Calculated properties

Task: estimate the r2SCAN+SOC result for Hf substituting for Ta (site 2 of 2) in Ta2Nb4C3 (Cm) (1 in 6).
Answer: density of states N(E) averaged over approximately E_F ± 0.4 eV 0.369 states/eV per atom

Task: estimate the WC result for YLa3 (P63/mmc).
Answer: density of states N(E) averaged over approximately E_F ± 0.4 eV 1.734 states/eV per atom

Q: What does optB88-vdW give for CuCaP (P63/mmc) (remark: doubtful)?
A: The density of states N(E) averaged over approximately E_F ± 0.4 eV is 0.110 states/eV per atom.

Q: What does DFT-PBE give for As substituting for O (next to 1 Nb and 2 W) in Nb2WMoO8 (Pmmm) (12.5% As)?
A: The density of states N(E) averaged over approximately E_F ± 0.4 eV is 0.507 states/eV per atom.

Task: estimate the PBE+D3(BJ) result for AgCuAl2 (Pmmm).
Answer: density of states N(E) averaged over approximately E_F ± 0.4 eV 0.298 states/eV per atom

Task: estimate the PW91 result for Ta2HfC3 (P-3m1).
Answer: density of states N(E) averaged over approximately E_F ± 0.4 eV 0.287 states/eV per atom

Q: What does DFT-PBE give for a Lu atom occupying an Y lattice site (LuY) in Zn5Y (P6/mmm) (Lu doping level: 25%)?
A: The density of states N(E) averaged over approximately E_F ± 0.4 eV is 0.333 states/eV per atom.

Task: estimate the PBEsol+D3(BJ) result for a neutral In vacancy in rock-salt InN (Fm-3m) (32-atom cell) (remark: doubtful).
Answer: density of states N(E) averaged over approximately E_F ± 0.4 eV 0.387 states/eV per atom